DFT results

## tetragonal Ba₃SrSn₄O₁₂ in P4̄2m
rigid-ion Morse (force field) results
remark: doubtful: the cell and its end members may not have kept one structure
alloy formation enthalpy from the I4/mcm parent compounds SrSnO₃ and BaSnO₃: 1.905 meV atom⁻¹